When antipolar orthorhombic (Pbca) ZrO2 with Sn on 12.5% of the cation sites (stress-free, one quasi-random Zr28Sn4O64 cell) is calculated with r²SCAN+rVV10, the effective coordination number of tin is 6.9, the average bond length of Sn is 2.132 Å, the effective coordination number of zirconium is 6.8, the average bond length of Zr is 2.150 Å, the effective coordination number of oxygen is 3.5 and the average bond length of O is 2.145 Å.

When SrTiO3 (perovskite, 8 f.u. cell, 2 Sn in place of Ti) (one quasi-random cell, stress-free, space group Cmc21) is calculated with r²SCAN+rVV10 (remark: not checked against measurements; its symmetry isn't settled), the Sn effective coordination number is 6, the maximum atomic displacement of Sn relative to its ideal position is 0.01 Å, the average Ti bond length is 1.953 Å, the shortest Ti bond length is 1.866 Å, the Ti effective coordination number is 5.8 and the maximum atomic displacement of Ti relative to its ideal position is 0.10 Å.

When TiO2 in the rutile structure with Sn occupying 1 of the Ti sites in 8 formula units ((001) film at 0% biaxial strain, space group C2/m) is calculated with r²SCAN+rVV10 (remark: not checked against measurements), the Sn effective coordination number is 6, the maximum atomic displacement of Sn relative to its ideal position is 0.00 Å and the maximum atomic displacement of O relative to its ideal position is 0.09 Å.

We ran r²SCAN+rVV10 on Sn-doped tetragonal Hf0.5Zr0.5O2 (P42/nmc) with 12.5% of the cation sites substituted (stress-free, one quasi-random Hf14Zr14Sn4O64 cell) and found that its effective coordination number of tin is 5.7, its average bond length of Sn is 2.065 Å, its effective coordination number of hafnium is 6.4, its average bond length of Hf is 2.128 Å, its effective coordination number of zirconium is 6.4 and its average bond length of Zr is 2.139 Å.

We ran r²SCAN+rVV10 on a rutile TiO2/SnO2 (100) superlattice (5 and 1 cation planes in turn, stress-free, space group P2/m) (remark: not checked against measurements; the rutile cell can't hold a distortion that may lower it) and found that its Sn effective coordination number is 6, its maximum atomic displacement of Sn relative to its ideal position is 0.00 Å and its maximum atomic displacement of O relative to its ideal position is 0.10 Å.

We ran r²SCAN+rVV10 on tin-doped Hf0.5Zr0.5O2 in the non-polar orthorhombic Pbcn structure, with Sn on 6.25% of cation sites and uncompensated V_O on 1.56% of O sites (stress-free, one quasi-random Hf15Zr15Sn2O63 cell) and found that its effective coordination number of tin is 5.1, its average bond length of Sn is 2.131 Å, its effective coordination number of hafnium is 5.8, its average bond length of Hf is 2.077 Å, its effective coordination number of zirconium is 5.7 and its average bond length of Zr is 2.093 Å.

When perovskite-phase SrSnO3 ((001) film at +2% biaxial strain, space group Pnma) is calculated with r²SCAN+rVV10 (remark: not checked against measurements), the Sn effective coordination number is 6, the maximum atomic displacement of Sn relative to its ideal position is 0.00 Å and the maximum atomic displacement of O relative to its ideal position is 0.44 Å.